{"formula": "spinel ZnCo2O4", "xc": "r2SCAN+U", "modulus of rigidity (G) [GPa]": 94, "modulus of elasticity [GPa]": 248}
{"formula": "SrSc2S4", "sg": "Pnma", "xc": "r2SCAN+rVV10", "total magnetic moment per atom [μB per atom]": 0.00}
{"formula": "GeSi4As", "sg": "#166", "xc": "r2SCAN+D4", "mean atomic volume [A^3/atom]": 21.3}
{"formula": "Ga3AlO6", "sg": "#148", "xc": "HSE", "E_f [eV atom⁻¹]": -2.23}
{"formula": "BaCoN", "sg": "#123", "xc": "r²SCAN", "total magnetic moment per atom [μB per atom]": 0.00}
{"formula": "GaTaW8Se6S12", "sg": "#194", "xc": "HSE", "computed lowest direct bandgap [eV]": 1.92}
{"formula": "BiFeS3", "sg": "Pcca", "xc": "r2SCAN+rVV10", "B_0 [GPa]": 41}
{"formula": "Hf2TaW3(10-17) slab", "sg": "#166", "xc": "r²SCAN", "specific surface energy [J m-2]": 3.18}
{"formula": "CsTa3O6", "sg": "#148", "xc": "r2SCAN+rVV10", "computed bandgap [eV]": 0.46}
{"formula": "Ru3Ge4As3(211) slab", "sg": "#229", "xc": "r²SCAN", "remark": "on (211), with the saddle 0.39 eV below the gas", "H2 dissociation barrier starting from the gas-phase molecule at the r2SCAN level [eV]": 0}
{"formula": "Ca2La3Ge3", "sg": "#193", "xc": "GGA-PBEsol", "modulus of rigidity (G) [GPa]": 32, "modulus of elasticity [GPa]": 78}
{"formula": "Sr2TiSiO6", "sg": "Fm-3m", "xc": "r²SCAN", "STH binding energy [eV]": 0.19, "self-trapped hole level depth [eV]": 1.01}